Calculated properties

Task: estimate the r²SCAN+rVV10 result for the 180° domain wall on (010) in polar orthorhombic (Pca21) HfO2 (with the tetragonal pattern reversed and the polar layers in register, which is locally Pbca, at -2% biaxial strain across the polar axis) (remark: not checked against measurements).
Answer: wall energy -78.9 mJ/m², barrier for the whole wall to move one step (with oxygen staying in its cation tetrahedron) 520.8 mJ/m², field that removes the barrier for the whole wall to move at 0 K (with oxygen staying in its cation tetrahedron) 31 MV/cm, change in polarization across the wall (with oxygen staying in its cation tetrahedron) 120.4 μC/cm² and expansion across the wall -4 pm

Task: estimate the HSE06 result for N occupying the oxygen site in a-InGaZnO4 cooled from the melt at 3 K/ps (O site, original bond lengths Ga–O 1.85 Å, Zn–O 1.96 Å, In–O 2.16 and 2.38 Å) (remark: a learned potential made the glass; not checked against measurements, and a related check on crystals missed; one site in one model).
Answer: reaction energy of filling the O vacancy (negative if favourable) (from ½N2, charge 0 when empty and -1 when filled, Fermi level at the conduction band minimum) -0.32 eV and reaction energy of filling the O vacancy (negative if favourable) (from ½N2, charge +2 when empty and -1 when filled, Fermi level at the conduction band minimum) -1.96 eV

Q: What does HSE06-D3(BJ)//r²SCAN+rVV10 give for the etch step *AlF2 + HF(g) → *AlF2-F + H (on 1 O) (HF splitting its H-F bond) on fluorinated α-Al2O3(0001), with 5.1 terminal F and 5.1 bridging F per nm² (1.37 nm² supercell) (remark: not checked against measurements)?
A: The adsorption energy before reaction (negative if bound) is -0.74 eV.

Q: What does PBEsol on HSE06 geometries give for Cu on Si's site in α-quartz SiO2 (P3221) (charge -2, spin 1/2, about C2 symmetry, nucleus: O with 1 Si at 1.55 Å and 1 Cu at 1.87 Å, 1.87 Å from the atom with the most spin, mean of 2 alike)?
A: The isotropic ¹⁷O hyperfine coupling a is -19.0 MHz, the axial ¹⁷O hyperfine coupling b (A∥ = a + 2b) is -12.8 MHz, the quadrupole coupling eQVzz/h of ¹⁷O is -3.02 MHz and the net spin on the atom (in its Voronoi cell) is 0.078 electrons.

Task: estimate the r²SCAN + one-dimensional multiphonon theory with HSE06 coupling result for Y on Si's site in diamond cubic Si (Fd-3m) (net spin 1 μB at charge 0 and 0 μB at charge -1) (remark: from an extrapolated curve; such values missed their lab check badly, and real capture can be far faster).
Answer: direct multiphonon capture cross-section at 300 K (electron capture at charge 0) 2.8e-16 cm²

Task: estimate the r²SCAN+rVV10 result for the etch step *MoCl3 + *Cl → MoCl4(g) (the Mo is an adatom, and takes Cl from the terrace) on Mo(110) with a terrace Cl density of 3.6 per nm² (surface unit cell of 1.12 nm²) (remark: not checked against measurements).
Answer: activation barrier 0.65 eV

Task: estimate the transition-state theory on r²SCAN+rVV10 result for the reaction N-H* + Mo(NtBu)2(NMe2)2 → N-Mo(NtBu)2(NMe2)* + HNMe2 (Mo(NtBu)2(NMe2)2 = bis(tert-butylimido)bis(dimethylamido)molybdenum) at a full inhibitor layer of butanal (bound by butanal → C4H8O*; 0.9 per nm²) on amorphous Si3N4 with surface densities of 4.3 NH2 and 4.3 NH per nm² (A = 1.16 nm², P = 10 Pa) (remark: not checked against measurements; crowded by its periodic images; its edge-sharing tetrahedra may be unusually reactive; one patch of a glass that a learned potential made; the slab has a lower form; with estimated vibrations).
Answer: Arrhenius activation energy of the reaction from the adsorbed state (250 °C) 0.76 eV, log10 of the prefactor of the reaction from the adsorbed state in s⁻¹ (250 °C) 11.4 and log10 of the rate constant of the reaction from the adsorbed state in s⁻¹ (250 °C) 4.0

Task: estimate the r²SCAN+rVV10//rev-vdW-DF2 result for atomic H adsorbed on Ru(10-11) (remark: the same calculation in rev-vdW-DF2 missed its lab check).
Answer: formation energy (against H2(g)) -0.80 eV